Calculated properties

| compound | system | functional | remark | result |
|---|---|---|---|---|
| otherwise adsorbate-free InAs(110) surface | reaction PH3(g) + Cl* → PH2* + HCl(g) (exchange with a surface group; the molecule's H atom bonds to the surface group's Cl atom, and the rest of the molecule stays on the surface) at a surface In atom, H adsorbed on a neighbouring As atom, 1.57 nm² slab cell | r2SCAN+rVV10 | - | ZPE(adsorbed state before reaction) − ZPE(separated reactants) 0.07 eV; zero-point correction to ΔE_rxn, from the separated reactants to the separated products -0.03 eV |
| ZnF2(110) | ligand transfer F* + GaCl3 → Cl* + GaFCl2, which hands Cl to a top Zn atom (originally bonded to 5 F), 1.65 nm² cell | r2SCAN+rVV10 | - | ZPE correction to E_ads before reaction 0.04 eV; change in zero-point energy from the separated reactants to the separated products -0.01 eV |
| bare Pd(111) | reaction Ti(NMe2)4 → Ti(NMe2)3* + NMe2* (dissociative adsorption), 1.05 nm² cell | r2SCAN+rVV10 | r2SCAN+rVV10's magnetism here may be an artefact | ZPE(adsorbed state before reaction) − ZPE(separated reactants) 0.00 eV; change in the product's energy relative to the separated reactants on including ZPE -0.08 eV |
| clean AlN(0001)-2×2 with Al adatoms | reaction AlCl3(g) → AlCl2* + Cl* (dissociative adsorption; AlCl2 goes to the Al adatom and Cl to the Al rest atom) at an adatom and the nearest rest atom (bare Al and bare Al), 1.00 nm² cell | r2SCAN+rVV10 | - | ZPE(adsorbed state before reaction) − ZPE(separated reactants) 0.01 eV |